Calculations on KYHf3CN4 (R3m) with an estimate of the branch point (r2SCAN) (remark: by a rule for s and p bands) yield an EBP − E_VBM of 0.47 eV.